Computed values

HSE06 predicts that Al substituting for Pt in Sc3Ru2Pt (space group P-3m1) (1 in 6) has a density of states within about 0.4 eV of the Fermi level of 0.322 states/eV per atom.